We ran DFT (PBEsol) on Ir<sub>3</sub>Rh<sub>7</sub> in C2/m and found that its formation energy from the elements is 0.0 eV/atom.

We ran r2SCAN meta-GGA on TcW<sub>6</sub>Ba<sub>24</sub>SbO<sub>48</sub> in Fm-3m and found that its formation energy from the elements is -2.7 eV/atom.

We ran r2SCAN meta-GGA on Cd<sub>4</sub>Au<sub>2</sub>Ac in P4<sub>2</sub>/mnm and found that its formation energy from the elements is -0.5 eV/atom.

We ran r2SCAN meta-GGA on Nb<sub>6</sub>CsS<sub>8</sub> in P-3 and found that its formation energy from the elements is -1.4 eV/atom.

We ran r2SCAN meta-GGA on Ti<sub>3</sub>CSb in Imma and found that its formation energy from the elements is -0.7 eV/atom.

When Nb<sub>2</sub>HfC<sub>3</sub> in P-3m1 is calculated with r²SCAN+rVV10, the formation energy from the elements is -0.8 eV/atom.

We ran HSE06 hybrid DFT on ZnMg<sub>3</sub>Se<sub>4</sub> in Pmn2<sub>1</sub> and found that its formation energy from the elements is -1.3 eV/atom.

We ran r²SCAN+rVV10 on W<sub>3</sub>Ta<sub>5</sub> in P4/mmm and found that its formation energy from the elements is -0.1 eV/atom.